Computed values

Compound & Case & Method & Remark & Result \\
\hline
Mo (110), bare & reaction Hf(NMe2)4 → C8H23HfN4* + H* (by C-H scission; Hf(NMe2)4 = tetrakis(dimethylamido)hafnium) at a full inhibitor layer of 3-hexyne (bound by hexyne → C6H9* + ½ H2; 3.3 per nm²), 1.54 nm² cell & optB88-vdW//r2SCAN+rVV10 & not checked against measurements; a product has no bond to the surface, and might desorb & reaction energy from the separated reactants to the adsorbed products 0.02 eV \\
dissociation of adsorbed Ru(CH2CHCHCH) into Ru* and CH2CHCHCH* on Ru(10-11) & - & r2SCAN+rVV10//rev-vdW-DF2 & this method puts whole depositions too far uphill & ΔrE for separately adsorbed species -0.10 eV \\
Si32C16O48H32 model of organosilicate glass (SiCOH) in which one bridge in four is CH2 & reaction Si-O + HF → Si-F + H-O of one molecule with one Si-O bond, at one 1.63 Å bond picked as typical, with the attacked Si bonded to 4 O, and the leaving O to 2 Si at an angle of 144° to the bond & r2SCAN on r2SCAN+rVV10 geometries & the same calculation in r2SCAN+rVV10 missed its lab check on reaction energies; the glass is a bond-switching model & ΔEr with respect to the isolated gas molecule and the empty glass host (exothermic if < 0) 0.65 eV \\
NH2NH* dissociation into NH2* and NH* on W(110) & - & RPBE//rev-vdW-DF2 & not checked against measurements & ΔrE for separately adsorbed species -2.35 eV \\
reaction AlH(acac)* → Al(acac)* + H* on Al-terminated θ-CuAl2(001) & acac: acetylacetonate & r2SCAN+rVV10//rev-vdW-DF2 & this method puts whole depositions too far uphill; the surface itself rearranges & ΔrE for separately adsorbed species 0.81 eV \\
otherwise H-covered Si(001) with a (2×1) reconstruction & reaction Si2H5* → SiH* + SiH4(g) (elimination from an adsorbed fragment; the group's SiH3 leaves with one of its own H atoms) at the two atoms of one dimer (Ge-Si2H5 and Ge-H), 2.36 nm² cell & RPBE//r2SCAN+rVV10 & not checked against measurements & overall reaction energy, products separated 1.71 eV; ΔEr to the adsorbed product state, prior to desorption 1.78 eV; E_des of the gaseous product -0.07 eV \\
amorphous TiO2 with 4.1 OH per nm² & reaction O-H* + Ru(tmm)(CO)3 → O-Ru(CO)3(tmm·H)* (Ru(tmm)(CO)3 = tricarbonyl(trimethylenemethane)ruthenium), 1.46 nm² cell & HSE06-D3(BJ)//r2SCAN+rVV10 & not checked against measurements; one patch of a glass that a learned potential made & reaction energy from the separated reactants to the adsorbed products -1.27 eV \\
methylated amorphous SiO2 with 2.8 Si-CH3/nm² and 1.4 OH/nm² (model of SiOCH) & reaction imidazole → N2C3H3* + H* (by N-H scission, opening one of the surface's Si-O bonds), 1.45 nm² cell & r2SCAN+rVV10 & not checked against measurements; one patch of a glass that a learned potential made; the slab may have a lower form & reaction energy from the separated reactants to the adsorbed products 0.91 eV \\
CH3CCH(a) → CH2CCH(a) + H(a) on TiN(100)-N/Ti & - & optB88-vdW//rev-vdW-DF2 & not checked against measurements & ΔrE for separately adsorbed species -0.03 eV \\
*CH3C(C)CH → *CH3CC + *CH on the Al-terminated (100) facet of RuAl & - & RPBE//rev-vdW-DF2 & not checked against measurements & ΔrE for separately adsorbed species 0.93 eV \\
CH2CHCH2(ads) → CH2CHCH(ads) + H(ads) on the Rh(211) surface & - & RPBE//rev-vdW-DF2 & not checked against measurements & ΔrE for separately adsorbed species 0.57 eV \\
the reaction HCO* → CH* + O* on Ir(111) precovered with 7.8 O per nm² & 1.03 nm² cell & RPBE//rev-vdW-DF2 & not checked against measurements & ΔrE for separately adsorbed species 1.02 eV \\
Cu(100), with half a layer of Cl in fourfold hollows (c(2×2)) & reaction BuSH → SBu* + H* (by S-H scission, on the surface's metal atoms; BuSH = butanethiol), 1.01 nm² cell & rev-vdW-DF2//r2SCAN+rVV10 & not checked against measurements; other bonds change too & reaction energy from the separated reactants to the adsorbed products 0.71 eV \\
H atom transfer from adsorbed H2O to the Al-terminated Al3Ta(110) surface, leaving OH* & - & rev-vdW-DF2 & not checked against measurements & ΔrE for separately adsorbed species -0.85 eV \\
*CH3OH → *CH3 + *OH on the Si-terminated (10-12) facet of NbSi2 & - & optB88-vdW//rev-vdW-DF2 & not checked against measurements & ΔrE for separately adsorbed species -1.89 eV \\
Si(100)-(2×1) with H-Si-Si-H surface dimers (one H per dimer atom) & reaction Si-H* + HfCp2Me2 → Si-Hf(C5H5)2Me* + CH4 (HfCp2Me2 = bis(cyclopentadienyl)dimethylhafnium), 1.18 nm² cell & optB88-vdW//r2SCAN+rVV10 & not checked against measurements & reaction energy from the separated reactants to the adsorbed products -1.38 eV; reaction energy between isolated reactants and isolated products -1.13 eV; product desorption energy 0.26 eV \\
Br atom transfer from adsorbed SiH2Br2 to the Si-terminated TaSi2(10-12) surface, leaving SiH2Br* & - & rev-vdW-DF2 & not checked against measurements & ΔrE for separately adsorbed species -0.79 eV \\
the reaction AlBr* + H* → Al* + HBr* on Al-terminated γ-TiAl(110) & - & optB88-vdW//rev-vdW-DF2 & this method puts whole depositions too far uphill & ΔrE for separately adsorbed species 2.53 eV \\
H atom transfer from adsorbed CH2CHC to the Al-terminated Al3Ti(110) surface, leaving CH2CC* & - & r2SCAN+rVV10//rev-vdW-DF2 & not checked against measurements & ΔrE for separately adsorbed species 0.50 eV \\
hydrogen transfer from adsorbed CH4 to the Si-terminated HfSi(210) surface (b < c < a setting) to form adsorbed CH3 & - & rev-vdW-DF2 & not checked against measurements & ΔrE for separately adsorbed species 0.56 eV \\
CH3CH2CH2CH3(a) → CH3CH2CH2CH2(a) + H(a) on CoSi(100)-Co/Si & - & rev-vdW-DF2 & not checked against measurements & ΔrE for separately adsorbed species 0.08 eV \\
CCCHCO* dissociation into CHCC* and CO* on Co(0001) & - & optB88-vdW//rev-vdW-DF2 & not checked against measurements & ΔrE for separately adsorbed species -0.30 eV \\
reaction CH3* → CH2* + H* on Al/Ni-terminated NiAl(110) precovered with 5.3 CH3 per nm² & 0.94 nm² cell & RPBE//rev-vdW-DF2 & not checked against measurements & ΔrE for separately adsorbed species 0.34 eV \\
HfO2 glass & reaction Hf-O + HBr → Hf-Br + H-O of one molecule with one Hf-O bond, mean over 3 typical bonds & rev-vdW-DF2 on r2SCAN+rVV10 geometries & the same calculation in r2SCAN+rVV10 missed its lab check on reaction energies; a learned potential made the glass; the search is unsure in glasses with a metal; many such bonds gave no path; at some sites it includes a lasting rearrangement of the glass & ΔEr with respect to the isolated gas molecule and the empty glass host (exothermic if < 0) 2.34 eV \\
reaction Mo(CH3C(CH2)(CH3)N)((CH3)3CN)(N(CH3)2)2* → Mo((CH3)3CN)(N(CH3)2)2* + CH3C(CH2)(CH3)N* on Si-terminated tetragonal MoSi2(112) & - & r2SCAN+rVV10//rev-vdW-DF2 & this method puts whole depositions too far uphill; the surface itself rearranges & ΔrE for separately adsorbed species -1.84 eV \\
amorphous Al2O3 with 7.2 OH/nm² & reaction [C5H7O2]* + Mo(NtBu)2(NMe2)2 → NMe2* + [C5H7O2]Mo(NtBu)2(NMe2)* (Mo(NtBu)2(NMe2)2 = bis(tert-butylimido)bis(dimethylamido)molybdenum) at a full inhibitor layer of acetylacetone (enol) (bound by Hacac + OH* → C5H7O2* + H2O; 3.6 per nm²), less one molecule per cell,, 1.11 nm² cell & HSE06-D3(BJ)//r2SCAN+rVV10 & not checked against measurements; one patch of a glass that a learned potential made; the slab has a lower form & reaction energy from the separated reactants to the adsorbed products 0.74 eV \\
bare C54-TiSi2(001) & reaction HfCl4 → HfCl3* + Cl* at a full inhibitor layer of ethanol (bound by EtOH → C2H5O* + H*; 5.1 per nm²), less one molecule per cell,, 1.57 nm² cell & rev-vdW-DF2//r2SCAN+rVV10 & not checked against measurements; the inhibitors move aside, over an unknown barrier; the slab has a lower form & reaction energy from the separated reactants to the adsorbed products -0.97 eV \\
reaction Mo(N(CH3)2)2(NH2)* → Mo(N(CH3)2)2* + NH2* on Mo/N-terminated β-Mo2N(001) & - & rev-vdW-DF2 & this method puts whole depositions too far uphill & ΔrE for separately adsorbed species -0.15 eV \\
amorphous Si3N4 with 4.3 NH2 and 4.3 NH per nm² & reaction N-[C4H8O]* + HfI4 → N-HfI3* + [C4H8O]I* at a full inhibitor layer of butanal (bound by butanal → C4H8O*; 0.9 per nm²), 1.16 nm² cell & HSE06-D3(BJ)//r2SCAN+rVV10 & not checked against measurements; its edge-sharing tetrahedra may be unusually reactive; one patch of a glass that a learned potential made; the slab has a lower form & reaction energy from the separated reactants to the adsorbed products -2.08 eV \\
the reaction CHNH* → CNH* + H* on Si-terminated NiSi2(111) & - & optB88-vdW//rev-vdW-DF2 & not checked against measurements & ΔrE for separately adsorbed species 0.58 eV \\